DFT results

crystal; space group; system; method; result
monoclinic HfO₂; P2₁/c, No. 14; Al-on-Hf substitution, charge state -1; PBEsol; "distance between Al and its nearest O neighbour 1.86 Å; radial force constant of the shortest Al–O pair 5.4 eV/Å²; separation of aluminum from its 2nd nearest neighbouring oxygen atom 1.93 Å; Al–O stretching force constant for the 2nd nearest O atom 2.8 eV/Å²; distance between Al and its 3rd closest O neighbor 1.96 Å; k_stretch(Al–O) for the 3rd nearest O 1.1 eV/Å²"
corundum-type Ga₂O₃; -; Al-on-Ga substitution, neutral charge state; r2SCAN; "d_Al–O (3 nearest O) 1.88 Å; stretching force constant between aluminum and each of its 3 nearest oxygen atoms 4.9 eV/Å²; Al–O distance (4th to 6th nearest O atoms) 1.99 Å; k_stretch(Al–O) for the 4th–6th nearest O 1.0 eV/Å²"
m-ZrO₂; -; Al-on-Zr substitution, charge state -1; HSE06; "distance between Al and its nearest O neighbour 1.86 Å; radial force constant of the shortest Al–O pair 4.9 eV/Å²; separation of aluminum from its 2nd nearest neighbouring oxygen atom 1.93 Å; Al–O stretching force constant for the 2nd nearest O atom 2.4 eV/Å²; distance between Al and its 3rd closest O neighbor 1.97 Å; k_stretch(Al–O) for the 3rd nearest O 0.3 eV/Å²"
ZnO; -; Al-on-Zn substitution, charge state +1; HSE06; "d_Al–O (4 nearest O) 1.80 Å; stretching force constant between aluminum and each of its 4 nearest oxygen atoms 11.1 eV/Å²"
MgO; -; interstitial Al atom, charge state +3; HSE06; "d_Al–O (4 nearest O) 1.72 Å; stretching force constant between aluminum and each of its 4 nearest oxygen atoms 19.7 eV/Å²; d_Al–Mg (4 nearest Mg) 2.31 Å; stretching force constant between aluminum and each of its 4 nearest magnesium atoms 10.0 eV/Å²"
rutile SnO2; P42/mnm; Al on Sn's site, charge -1; HSE06; "d_Al–O (4 nearest O) 1.96 Å; stretching force constant between aluminum and each of its 4 nearest oxygen atoms 1.4 eV/Å²; Al–O distance (5th to 6th nearest O atoms) 1.98 Å; k_stretch(Al–O) for the 5th–6th nearest O 0.7 eV/Å²"